Calculated properties

| formula | system | functional | remark | result |
|---|---|---|---|---|
| amorphous SiO₂ surface with 4.1 OH groups per nm² | band of the Si-O stretch of OH bonded to Si (mixed with the Si-O stretch of O bonded to Hf and Si; the higher in wavenumber of 2 such; one mode per cell) at the reacting site after the step O-H* + O-HfBr3* → (O)2HfBr2* + HBr (earlier: HfBr4 binds at O-H and loses Br as HBr), cell area 1.5 nm² | PBEsol | such values missed their lab check in r2SCAN+rVV10; one small patch, and a learned potential made the glass; the product may have lower forms | harmonic wavenumber 1013 cm-1 |
| Cr/W(100) (single adatom) | - | transition-state theory on RPBE with r2SCAN+rVV10's prefactor | the same calculation in r2SCAN+rVV10 missed its lab check on barriers; functionals disagree on its spin | rate per path of hopping in the second easiest direction (25 °C) 8.6e-06 s⁻¹; rate per path of hopping in the second easiest direction (100 °C) 0.033 s⁻¹; rate per path of hopping in the second easiest direction (250 °C) 410 s⁻¹; rate per path of hopping in the second easiest direction (400 °C) 77000 s⁻¹ |
| interstitial H in amorphous In2O3 (in cells of 150 atoms) | avg. over sites | HSE06 (relaxed in HSE06) | a learned potential made the glass; not checked against measurements; the RPA puts such levels lower in energy; some of its traps are shallow in r2SCAN, and may ionise in a larger cell | transition level below conduction band (+1/-1) -1.29 eV; transition level below conduction band (+1/-1, after any downhill hop at each charge) -1.32 eV |
| H-terminated Si(111) (apart from the reaction site) | band of the bend of SiH bonded to three Si (4 modes per cell) beside the reacting site before the step B2H6(g) → BH3* + BH3(g) (at two neighbouring top atoms (bare Si and bare Si)), cell area 1.2 nm² | PBEsol | not checked against measurements | infrared intensity (per cell, field normal to the surface) 0.0 km/mol |
| Sb-substituted Si₃Ge (P-4m2, 0.521% of Si atoms replaced, dopant density 1.9×10²⁰ cm⁻³) | ordered alloy, periodic neutral dopants, site beside 2 Si and 2 Ge, undoped r2SCAN lattice, site symmetry mm2, no SOC | TASK on r2SCAN geometries | not checked against measurements; another form is close in energy, and other methods may prefer it | energy of the conduction valley at 0.33 of the way from Γ to Z relative to the band edge (undoped host) 0.254 eV; change on doping in the energy of the conduction valley at 0.33 of the way from Γ to Z relative to the band edge 0.007 eV |
| In(CH₃)₃·(CH₃)₃CNH₂ adduct preceding gas-phase protolysis to In((CH₃)₃CNH)(CH₃)₂ and CH₄ | calculated as a singlet | PW6B95-D3(BJ)//ωB97X-D3(BJ) | not checked against measurements | enthalpy at 298 K relative to the separated reactants -68.7 kJ/mol |
| oxygen vacancy in low-density amorphous InGaZnO₄ (5.53 g/cm³) | simulation cell of 168 atoms, sample ID 4 | HISS + transition-state theory with r2SCAN prefactors | a learned potential made the glass; not checked against measurements; corrected for the glass's own relaxation | log10 of the diffusivity's Arrhenius prefactor in cm²/s (charge +2, 100 to 400 °C) -0.5 |
| reaction Mo(N(CH3)2)* + H* → Mo* + HN(CH3)2* on Mo/Si-terminated tetragonal MoSi2(110) | - | rev-vdW-DF2 | this method puts whole depositions too far uphill | reaction energy (each species adsorbed separately) 0.28 eV |